Simulation summary

Task: estimate the DFT-r2SCAN result for CoIr3Pt8 (C2/m, #12) (remark: doubtful).
Answer: speed of sound (shear waves, polycrystal) 2.295 km s⁻¹ and Debye temperature derived from elastic moduli 312.4 K

Q: What does MACE-MPA-0 (machine-learned potential) give for Zn5NiV4O16 (C2/m)?
A: The speed of sound (shear waves, polycrystal) is 2.971 km s⁻¹ and the Debye temperature derived from elastic moduli is 437.9 K.

Q: What does DFT-PBEsol give for Mo9Nb2W (Immm, #71)?
A: The speed of sound (shear waves, polycrystal) is 3.364 km s⁻¹ and the Debye temperature derived from elastic moduli is 447.1 K.

Task: estimate the DFT-HSE06 result for B2CoNi (Amm2, #38).
Answer: speed of sound (shear waves, polycrystal) 4.451 km s⁻¹ and Debye temperature derived from elastic moduli 750.5 K

Task: estimate the SevenNet-0 (machine-learned potential) result for Cu3Al3SeS5 (P31m).
Answer: speed of sound (shear waves, polycrystal) 2.510 km s⁻¹ and Debye temperature derived from elastic moduli 312.6 K

Q: What does DFT-PBEsol give for AsGaIn5NP4 (R3, #146)?
A: The speed of sound (shear waves, polycrystal) is 2.570 km s⁻¹ and the Debye temperature derived from elastic moduli is 300.9 K.

Task: estimate the DFT-PBEsol result for IrLu2MgO6 (R-3, #148).
Answer: speed of sound (shear waves, polycrystal) 2.341 km s⁻¹ and Debye temperature derived from elastic moduli 344.5 K

Q: What does HISS give for HgSeTe2Zn2 (Imm2, #44)?
A: The speed of sound (shear waves, polycrystal) is 1.908 km s⁻¹ and the Debye temperature derived from elastic moduli is 208.0 K.

Task: estimate the DFT-PBEsol result for SrCaAl2Si2O8F2 (C2).
Answer: speed of sound (shear waves, polycrystal) 4.240 km s⁻¹ and Debye temperature derived from elastic moduli 630.5 K

Q: What does DFT-HSE06 give for CsMg2GaSe4 (I-42m)?
A: The speed of sound (shear waves, polycrystal) is 1.838 km s⁻¹ and the Debye temperature derived from elastic moduli is 199.9 K.

Q: What does SevenNet-0 (machine-learned potential) give for Ag2Ge3La2Mg2Si (C2, #5)?
A: The speed of sound (shear waves, polycrystal) is 1.922 km s⁻¹ and the Debye temperature derived from elastic moduli is 231.8 K.

Task: estimate the MACE-MPA-0 (machine-learned potential) result for AlAu2Cu9 (P-3m1, #164).
Answer: speed of sound (shear waves, polycrystal) 2.055 km s⁻¹ and Debye temperature derived from elastic moduli 290.7 K